Compound; Symmetry; Theory; Unscreened plasma energy of free electrons [eV]; Least unscreened plasma energy over polarisations [eV]; Lowest plasmon [eV]; Sunlight absorbed by an opaque piece [%]; Daylight through a 10 nm film [%]; Width of hyperbolic range [eV]
hexagonal Ta2ZnC; No. 194; DFT (r2SCAN); 2.82; 2.70; 20.26; 46; 24; 0.00